Simulation summary

Formula, Method, Remark, Result
"CH4 on Ni-terminated δ-Ni2Si(100), axes b < a < c", r2SCAN+rVV10//rev-vdW-DF2, the same calculation in rev-vdW-DF2 missed its lab check, adsorption energy (negative if bound) -0.36 eV
CH2NH adsorbed on Si/Ti-terminated C54-TiSi2(131) (axes a < b < c), RPBE//rev-vdW-DF2, the same calculation in rev-vdW-DF2 missed its lab check, "adsorption energy (negative if bound) -1.48 eV; formation energy (against CH4(g), NH3(g) and H2(g)) 0.98 eV"